Computed values

Q: What does LDA give for a tetragonal CuAuSn(001) slab [I4/mmm, #139] (13.0 Å thick film)?
A: The theoretical bandgap energy is 0.00 eV.

Task: estimate the PBEsol result for an orthorhombic titanium monosilicide(010) slab [Cmmm, #65] (4.1 Å thick film).
Answer: electronic density of states near the Fermi level (within about 0.2 eV) 0.548 states/eV per atom

Task: estimate the PET-OMAD-S+D3(BJ) (machine-learned potential) result for monoclinic WMoS2Se2 [Cm, #8].
Answer: cell volume per atom 17.5 Å^3/atom

Task: estimate the PBEsol result for the (010) surface of SrGa2Al2 [C2/m] (8.8 Å film) (remark: doubtful).
Answer: electronic density of states near the Fermi level (within about 0.2 eV) 0.440 states/eV per atom